{"compound": "hydroxylated α-Al2O3(0001), with 15.3 bridging OH per nm²", "system": "Nb atom (bonded to 5 O, and to O of the surface) of intact adsorbed Nb(OEt)5, coverage 0.73 per nm²", "method": "HSE06 ΔSCF on r²SCAN+rVV10 geometries", "remark": "not checked against measurements; less sure, as electrons probably drifted into a level that the hole pulls down; less sure for a transition metal in a compound", "core-level Nb 3d5/2 binding-energy shift (relative to Nb bonded to 5 O in gaseous Nb(OEt)5) [eV]": -0.58}